DFT (r2SCAN) predicts that an O vacancy with added NH near the a-HfO₂/a-SiO₂ interface (0.3 Å into the amorphous HfO2 from interface 1) (remark: one site in one model; a lower structure may be missing; not checked against measurements) has a passivation energy E_pass with N₂ and H₂ molecules as atom reservoirs, negative for exothermic, at mid-gap EF of amorphous HfO₂ of -2.48 eV and a ΔE for passivation by NH₃ with H₂ released, negative if exothermic, EF at mid-gap of a-HfO₂ of -1.49 eV.